| Crystal | Symmetry | Case | Method | Result |
|---|---|---|---|---|
| Cs6OBr4 | R-3c | -0.75% biaxial strain in the (10-10) plane | PBEsol | energy relative to the unstrained cell 0.414 meV/atom; mean in-plane stress, positive in tension -0.183 GPa |
| tetragonal BaTiO3 | P4mm | (001)-plane biaxial strain: -2.4% | PBE | energy relative to the unstrained cell 9.895 meV/atom; mean in-plane stress, positive in tension -4.452 GPa |
| ordered In0.5Ga1.5O3 | Cm | (100)-plane biaxial strain: +3.6% | CHGNet 0.3.0 (machine-learned potential) | energy relative to the unstrained cell 11.61 meV/atom; mean in-plane stress, positive in tension 0.912 GPa |
| Co2PtNi2 | R3m | (11-20)-plane biaxial strain: +2.4% | SevenNet-l3i5 (machine-learned potential) | energy relative to the unstrained cell 10.72 meV/atom; mean in-plane stress, positive in tension 5.913 GPa |
| rhombohedral LaGaO3 | - | (0001)-plane biaxial strain: +2.4% | PBE | energy relative to the unstrained cell 14.01 meV/atom; mean in-plane stress, positive in tension 7.696 GPa |
| kesterite-type Cu2ZnSnSe4 | - | -2% [110] uniaxial strain | PBEsol | energy relative to the unstrained cell 2.092 meV/atom; uniaxial stress, positive in tension -1.447 GPa |
| CoNiSi4 | P4/mmm | uniaxially strained by -2.4% along [100], zero transverse strain | PET-OMAD-S (machine-learned potential) | energy relative to the unstrained cell 6.816 meV/atom; uniaxial stress, positive in tension -7.242 GPa |
| ordered PdSe0.5Te0.5 | P-6m2 | (0001)-plane biaxial strain: +2% | PET-MAD-S 1.6 (machine-learned potential) | energy relative to the unstrained cell 6.320 meV/atom; mean in-plane stress, positive in tension 2.443 GPa |
| Pb2ZrHfO6 | Pmm2 | -1.6% [001] uniaxial strain | CHGNet 0.3.0 (machine-learned potential) | energy relative to the unstrained cell 1.395 meV/atom; uniaxial stress, positive in tension -1.899 GPa |
| CsCdBr3 | P63/mmc | +1% uniaxial strain along [0001] | PBEsol | energy relative to the unstrained cell 0.220 meV/atom; uniaxial stress, positive in tension 0.292 GPa |
| Li2PtOsO6 | R-3 | (0001)-plane biaxial strain: -2% | MACE-MPA-0 (machine-learned potential) | energy relative to the unstrained cell 5.327 meV/atom; mean in-plane stress, positive in tension -4.229 GPa |
| CsAlO2 | Fd-3m | (001)-plane biaxial strain: +2% | PBE | energy relative to the unstrained cell 4.225 meV/atom; mean in-plane stress, positive in tension 2.009 GPa |
| ordered Mg0.5Zn0.5Te | P3m1 | (11-20)-plane biaxial strain: +1.5% | revPBE | energy relative to the unstrained cell 2.998 meV/atom; mean in-plane stress, positive in tension 0.972 GPa |
| BaSrTi2O6 | P4/mmm | -1.5% [001] uniaxial strain | PBE | energy relative to the unstrained cell 2.413 meV/atom; uniaxial stress, positive in tension -3.972 GPa |
| ZnSnN2 | R3m | (0001) in-plane biaxial strain of +2%, no out-of-plane cell relaxation | r2SCAN | energy relative to the unstrained cell 11.96 meV/atom; mean in-plane stress, positive in tension 6.897 GPa |
| ilmenite MgTiO3 | - | -2% [11-20] uniaxial strain | rigid-ion Morse (force field) | energy relative to the unstrained cell 3.417 meV/atom; uniaxial stress, positive in tension -5.130 GPa |